Simulation summary

gas-phase ion-pair formation e⁻ + Ti(MeCp)Cl3 → TiCl3⁻ + MeCp⁺ + e⁻; PBE0-D3(BJ)//ωB97X-D3(BJ) (remark: not checked against measurements; a ground state's spin is unsure); 0 K thermochemical threshold energy 8.97 eV
sinoite (Si2N2O), carbon-on-nitrogen substitution, charge +1, atom: N with 3 Si at 1.72 to 1.76 Å, 2.8 Å from the defect; r2SCAN; N Bader charge q (ground state) -2.22 e; change in N Bader charge relative to the perfect crystal 0.09 e
gas-phase ion-pair process e⁻ + TiO(OH)2 → TiO(OH)⁺ + OH⁻ + e⁻; CCSD(T)//ωB97X-D3(BJ) (remark: not checked against measurements; some of this molecule's thresholds have a large triples correction); 0 K thermochemical threshold energy 10.67 eV
gaseous NbF5(CO)⁻, doublet, anion of: carbonylpentafluoroniobium; ωB97X-D3(BJ); Hirshfeld charge q(Nb) 0.76 e; lowest F Hirshfeld atomic charge -0.38 e; most positive Hirshfeld charge on a single F atom -0.31 e; CO ligand charge (Hirshfeld) -0.05 e; Hirshfeld Nα − Nβ for the Nb atom 0.59; minimum Hirshfeld spin population on any F atom 0.01
neutral Na atom interacting with a neutral Ru atom in vacuum, ΔE = E_pair − ΣE_atom, lowest electronic state identified; scalar-relativistic LDA (remark: not checked against measurements); interatomic potential energy U(r) at r = 1.1 Å 50.76 eV; interatomic potential energy U(r) at r = 1.2 Å 32.29 eV; interatomic potential energy U(r) at r = 1.3 Å 20.11 eV; interatomic potential energy U(r) at r = 1.4 Å 12.46 eV; interatomic potential energy U(r) at r = 1.5 Å 7.771 eV; interatomic potential energy U(r) at r = 1.6 Å 4.915 eV
CN/t-MoSi2(112), Si-terminated surface, simulation cell of 1.24 nm² in the surface plane; RPBE//rev-vdW-DF2 (remark: not checked against measurements); average formation energy per adsorbate at a coverage of 0.8 nm⁻², relative to gas-phase CH4, NH3 and H2 2.51 eV; average formation energy per adsorbate at a coverage of 3.2 nm⁻², relative to gas-phase CH4, NH3 and H2 2.76 eV; average formation energy per adsorbate at a coverage of 4.8 nm⁻², relative to gas-phase CH4, NH3 and H2 2.86 eV
amorphous gallium zinc oxide with an atomic Ga:Zn ratio of 1:2, Zn atom (neighbours O at 1.90, 1.94 and 2.11 Å; nearest metal Ga at 2.61 Å; 5.11 Å from the defect) at an O vacancy holding one H (charge 0; as H on metal; the missing O was bonded to 1 Ga and 2 Zn; nearest metals Zn at 1.4 Å, Zn at 2.0 Å, Ga at 2.6 Å, Ga at 3.2 Å and Zn at 3.5 Å); r2SCAN (remark: a learned potential made the glass; this form is never the stable one in HSE06); s-projected atomic spin population (PAW sphere) 0.049 electrons; np↑ − np↓ within the atomic PAW sphere 0.057 electrons; d component of the site-projected spin magnetisation (PAW sphere) 0.019 electrons
gas-phase dissociative electron attachment e⁻ + Sc(OMe) → Sc + OCH3⁻; B2GP-PLYP-D3(BJ)//ωB97X-D3(BJ) (remark: not checked against measurements; spin-contaminated); 0 K thermochemical threshold energy 3.02 eV
wurtzite GaN [P6_3mc], antisite gallium on the nitrogen sublattice, M_tot = 3 μ_B at q = +1, M_tot = 2 μ_B at q = 0; HSE06; ΔQ (+1/0) 1.71 amu^½ Å; maximum displacement of any atom between the q = +1 and q = 0 geometries 0.10 Å
amorphous oxide with a metal composition of In:Ga:Zn = 1:1:2, O atom (bonded to 2 In and 2 Zn; to 1 In and 2 Zn without the defect; 3.28 Å from the defect) at an O vacancy (charge +2; the missing O was bonded to 1 In, 1 Ga and 2 Zn; nearest metals Zn at 1.8 Å, In at 2.3 Å, Zn at 2.5 Å, Zn at 3.0 Å and Ga at 3.1 Å); r2SCAN (remark: not checked against measurements; a learned potential made the glass; includes a lasting rearrangement of the glass; without the cell's charged background, about 0.2 eV higher per unit of positive charge; with the core hole its sign may differ); initial-state ΔBE(O 1s) vs. the O mean in the defect-free film -0.18 eV; change in the atom's initial-state O 1s binding energy on introducing the defect -0.02 eV
F in place of one Cu atom in the top plane of the Cu(100) surface, F relaxes off the site; rev-vdW-DF2 (remark: this method missed its lab check on pure metals); F_Cu defect formation energy with chemical potentials fixed by gas-phase HF minus ½ H2 for F and the elemental solid for Cu -0.08 eV; E_segr from a like site at 5.4 Å depth to this site (negative if exothermic) -1.92 eV
an adlayer of NO on Mo(110), 1.12 nm² cell; r²SCAN+rVV10//rev-vdW-DF2 (remark: lies above a mixture of thinner and denser layers in rev-vdW-DF2); mean adsorption energy per adsorbate at 16.0 per nm² (negative values mean binding) -2.35 eV
Pd2Si [P-62m], (20-21) surface, outer planes as cut: Pd/Pd2Si/Si/Pd at depths of 0.0/0.1/0.4/0.5 Å; RPBE//rev-vdW-DF2 (remark: not checked against measurements); vacuum work function 4.52 eV; vs observed: Pd2Si (P-62m): work function = 5.1 eV (approximate mid-value of reported values)
amorphous oxide with a metal composition of In:Ga:Zn = 2:1:1, In atom (bonded to 6 O; 2.63 Å from the defect) at interstitial H (charge -1; as a hydroxyl; nearest metals In at 2.4 Å, In at 2.6 Å, Zn at 2.6 Å, In at 2.6 Å and In at 3.3 Å); r2SCAN (remark: such values missed their lab check, which had only other elements; a learned potential made the glass; it may ionize in a larger cell; metals trap two of the electrons, and in HSE06 such forms are almost never as stable as charge +1); ¹¹⁵In quadrupolar coupling constant C_Q 205 MHz; asymmetry parameter η of the electric field gradient tensor 0.66
H4P2O7(aq), singlet, closed by a hydrogen bond from an acidic OH to another of its oxygens, protonated at phosphoryl O ×4; ligand, in any protonation state: pyrophosphate; B3LYP-D4/C-PCM with no outer waters; internuclear distance between the most positively charged H and the O bonded to it 0.976 Å; vibrational zero-point energy 192.0 kJ mol⁻¹
Al2Cu [I4/mcm], rhodium-on-aluminum substitution; RPBE + defect scattering theory (remark: not checked against measurements); Δρ0,avg/c in the dilute limit 10.5 μΩ cm per at.%
amorphous oxide with a metal composition of In:Ga:Zn = 1:1:4, In atom (bonded to 6 O at 2.18 to 2.38 Å), undefected host, quenched structure no. 2; HSE06 on r²SCAN geometries (remark: such values missed their lab check, which had only other elements; a learned potential made the glass); ¹¹⁵In quadrupolar coupling constant C_Q 249 MHz
gas-phase dissociative ionization e⁻ + SbH(NHMe)2 → SbH(NHMe)⁺ + NHMe + 2 e⁻; CCSD(T)//ωB97X-D3(BJ) (remark: not checked against measurements); 0 K thermochemical threshold energy 9.37 eV
WSi2, (3 2 -1)-oriented surface, C11b structure, unreconstructed, vicinal to (110), second lowest-energy edge termination in PBEsol at midway chemical potentials, whose least coordinated atom is Si with 5 neighbours, with 1 more Si atom per period than the crystal and its terraces would have; LDA on rescaled PBEsol geometries (remark: not checked against measurements); vacuum work function 4.93 eV
the reaction 3 Ir(acac)(CO)2(g) + SiHCl3(g) + H2(g) → Ir3Si(s) + 3 CH3C(O)CHCCH2(g) + 3/2 CO2(g) + 9/2 CO(g) + 3 HCl(g) + 3/2 H2O(g), acac: acetylacetonate; RPBE//rev-vdW-DF2 (remark: this method missed its lab check, putting depositions too far uphill); ΔE_rxn (electronic) 8.09 eV; ΔrG at 200 °C, pi = 1 bar for every gas 1.09 eV; ΔrG at 300 °C, pi = 1 bar for every gas -0.23 eV; ΔrG at 400 °C, pi = 1 bar for every gas -1.54 eV
amorphous HfO2 with 6.7 OH/nm², reaction O-H* + SnCl4 → O-SnCl3* + HCl, surface cell area 1.19 nm², p = 10 Pa; transition-state theory on ωB97M-V//r²SCAN+rVV10 (remark: r2SCAN+rVV10 missed its lab check on sticking probabilities; a lower path may exist; one patch of a glass that a learned potential made; the saddle may be that of another motion); Arrhenius activation energy at 250 °C, relative to the adsorbed state 1.48 eV; log10 of the forward rate constant from the adsorbed state (s⁻¹) at 250 °C -0.5; common logarithm of the rate coefficient for the reverse process (per second) at 250 °C 12.7; log10 of the fraction of impinging molecules that react at 250 °C 0.0
gadolinium- and germanium-doped Pca2_1 Hf0.5Zr0.5O2 with the two dopants on 12.5% and 6.25% of the cation sites respectively and 3.12% of the O sites vacant for charge compensation, 0 GPa, Hf13Zr13Gd4Ge2O62 quasirandom supercell, single configuration; HSE06 (remark: not checked against measurements); mean optical dielectric constant 4.38
amorphous InGaZnO4 (cooled at 270 K/ps), Zn atom (bonded to 4 O and 1 H; to 5 O without the defect; 1.70 Å from the defect) at an O vacancy holding two H (charge +2; as one H on metal and a hydroxyl; the missing O was bonded to 2 In and 2 Zn; nearest metals Zn at 1.7 Å, Zn at 1.9 Å, In at 2.9 Å, In at 3.4 Å and Ga at 3.5 Å); r2SCAN (remark: not checked against measurements; a learned potential made the glass; includes a lasting rearrangement of the glass; without the cell's charged background, about 0.2 eV higher per unit of positive charge; with the core hole its sign may differ); initial-state ΔBE(Zn 1s) vs. the Zn mean in the defect-free film 0.89 eV; change in the atom's initial-state Zn 1s binding energy on introducing the defect 0.84 eV
amorphous indium zinc oxide with an atomic In:Zn ratio of 2:1, In atom (bonded to 6 O at 2.13 to 2.27 Å), undefected host, quenched structure no. 2; LAK on r²SCAN geometries (remark: such values missed their lab check, which had only other elements; a learned potential made the glass); ¹¹⁵In quadrupolar coupling constant C_Q 151 MHz
H-stacked WS2-on-MoS2 bilayer in AbA BaB registry, stacking read from the bottom up, capitals denote anions, lattice-matched by strain, electrostatically doped in a symmetric double-gate geometry, carrier temperature 300 K, ions clamped; rev-vdW-DF2 with spin-orbit coupling (remark: not checked against measurements; rough if the carriers fill a light pocket); Fermi energy minus valence-band-edge energy at a sheet hole density of 3×10¹³ cm⁻² -69 meV; Fermi energy minus valence-band-edge energy at a sheet hole density of 1×10¹³ cm⁻² -9 meV; Fermi energy minus valence-band-edge energy at a sheet hole density of 0.3×10¹³ cm⁻² 31 meV; Fermi level (CBM set to zero) when doped with 0.3×10¹³ electrons per square centimetre -52 meV; Fermi level (CBM set to zero) when doped with 1×10¹³ electrons per square centimetre -26 meV; Fermi level (CBM set to zero) when doped with 3×10¹³ electrons per square centimetre -6 meV
pristine (100) surface of TiC, reaction SiMe3(NMe2) → SiMe3* + NMe2* (SiMe3(NMe2) = (dimethylamino)trimethylsilane), surface cell area 1.21 nm², p = 10 Pa; transition-state theory on rev-vdW-DF2//r²SCAN+rVV10 (remark: this method missed its lab check on sticking probabilities); Arrhenius activation energy at 250 °C, relative to the adsorbed state 1.39 eV; log10 of the forward rate constant from the adsorbed state (s⁻¹) at 250 °C -2.6; common logarithm of the rate coefficient for the reverse process (per second) at 250 °C -1.4; log10 of the forward turnover frequency in s⁻¹ at 250 °C, neglecting the reverse reaction -9.2
gas-phase dissociation SbH2(vinyl) → SbH2 + C2H3; r²SCAN-D4//ωB97X-D3(BJ) (remark: not checked against measurements); BDE(0 K) 2.50 eV
gas-phase dissociative ionization e⁻ + SiEt2Cl2 → SiEt2Cl + Cl⁺ + 2 e⁻; PBE0-D3(BJ)//ωB97X-D3(BJ) (remark: not checked against measurements); 0 K thermochemical threshold energy 17.82 eV
amorphous Al2O3 with 7.2 OH per nm², reaction O-H* + SiH3(nBu) → O-SiH2(nBu)* + H2 (SiH3(nBu) = butylsilane), 1.11 nm² cell; ωB97M-V//r²SCAN+rVV10 (remark: r2SCAN+rVV10 missed its lab check on barriers; a higher saddle may lie on the way; includes a surface proton's move; one patch of a glass that a learned potential made; the slab has a lower form); activation barrier from the adsorbed state 1.11 eV
Mg in place of one Ti atom 2.2 Å below the Ti(0001) surface; rev-vdW-DF2 (remark: this method missed its lab check on pure metals; magnetic, but relaxed without spin); substitutional energy of Mg at the Ti site (μ_Mg and μ_Ti from the pure solids) 0.71 eV
Mo3S3Br [R-3], after r2SCAN structural relaxation; PBEsol + Boltzmann transport with a constant relaxation time (remark: the same calculation in r2SCAN missed its lab check on Hall coefficients for a constant mean free path; a component's sign depends on the scattering that is assumed); weak-field ordinary Hall coefficient at 295 K with the magnetic field along the a axis 3.93 ×10⁻¹⁰ m³/C; ordinary weak-field Hall coefficient at 295 K with the field along the c axis (negative for electron-like carriers) 2.55 ×10⁻¹⁰ m³/C; ordinary Hall effect (OHE) coefficient averaged over orientations at 295 K (weak field, negative for electrons) 3.47 ×10⁻¹⁰ m³/C
Ge(OH)3-NH2 + H2O2 reaction (aq, Ge–N cleavage, O–O retained, cluster model of oxidized Ge nitride surface), with 3 extra explicit water molecules and 1 M etchant, via an associative route; r²SCAN-D4/SMD//B3LYP-D4 (remark: this method missed its lab check); Gibbs free energy barrier at 25 °C (largest rise from the reactants or any preceding minimum) 43.1 kJ mol⁻¹; lg(k/s⁻¹) per bond from Eyring theory at 25 °C and c(etchant) = 1 mol/L 5.2